Computed values

r²SCAN gives Ag4CoAl5 [P4/mmm] a volume of 15.3 Å³/atom.
DFT-LDA gives Co5PtAl6 [No. 65] (remark: doubtful: it includes the strain energy of another functional's geometry) a formation energy of -0.69 eV/atom.
PBEsol+DMFT gives ordered MoIn0.5Ga0.5O4 [No. 44] (+4.5% [001]/[010] shear strain) a largest lasting moment of a d shell in the paramagnet of 1.381 μB and a largest instantaneous moment of a d shell of 1.965 μB.
r²SCAN predicts that MnIr3Al2 [P-3m1] (at 20 GPa) has a volume of 12.8 Å³/atom.